DFT-r2SCAN gives Cu₇Al (space group #225) a density of states within about 0.4 eV of the Fermi level of 0.279 states/eV per atom.

DFT-r2SCAN predicts that W₂N₃ (space group #8) (remark: doubtful: the average over energy may be far from the value at the Fermi level itself, and can even change the other way) has a density of states within about 0.4 eV of the Fermi level of 0.086 states/eV per atom.

SOGGA predicts that Ti4NiCo (space group P4/mmm) has a density of states within about 0.4 eV of the Fermi level of 0.945 states/eV per atom, a spin polarisation near the Fermi level of -0.94 % and a largest spin moment on one atom of 0.449 μB.

SCAN+rVV10 gives Co₃Ga₂Al (space group #123) a density of states within about 0.4 eV of the Fermi level of 0.543 states/eV per atom.